Simulation summary

Task: estimate the MACE-MPA-0 (machine-learned potential) result for orthorhombic H2Mg2SiO5 in Imm2, orthorhombic.
Answer: ΔEf -2.42 eV atom⁻¹

Q: What does DFT (PBEsol) give for tetragonal InLiSe2 in P-4m2, tetragonal?
A: The B0 is 36 GPa.